Crystal	Symmetry	System	Theory	Remark	Average outward displacement of the defect's nearest neighbors [Å]	Largest displacement of a host atom [Å]
lanthanum platinum tin silicide La2Pt4SnSi3	P-4m2, #115	neutral v(Si) (5-fold site), calculated in a cell of 30 atoms	PBEsol	-	0.045	0.214
YCu6Ga6	C2/m	neutral Cu vacancy (site 2 of 2), 26-atom cell	r²SCAN	-	-0.059	0.108
Pd7Cu4In intermetallic	P-1, #2	neutral v(Pd) (site 3 of 4), calculated in a cell of 24 atoms	r²SCAN	-	-0.041	0.198
Co3Ni5 intermetallic	Pmm2, #25	neutral v(Ni) (site 3 of 5), calculated in a cell of 32 atoms	r²SCAN	-	-0.027	0.056
ZrAg2In intermetallic	P4mm, #99	neutral Zr(Ag) (12-fold site), calculated in a cell of 32 atoms	r²SCAN	-	0.033	0.110
ZrGe2Si3N8	Imm2, #44	neutral v(N) (next to 1 Ge, 2 Si and 1 Zr), calculated in a cell of 28 atoms	r²SCAN	-	-0.099	0.434
Al₄Fe₈U	No. 12	neutral U antisite on the Fe site (site 1 of 2), calculated in a cell of 26 atoms	PBEsol	doubtful	0.083	0.269
magnesium lanthanum indium nitride MgLa2InN	P4/mmm, #123	neutral v(Mg), calculated in a cell of 30 atoms	r²SCAN	-	0.257	0.257